1. TiMoC in R3m: DFT-PBEsol in-plane ρλ product 13.98 10⁻¹⁶ Ω m², c-axis resistivity scaling figure of merit (ρ_0λ) 11.84 10⁻¹⁶ Ω m²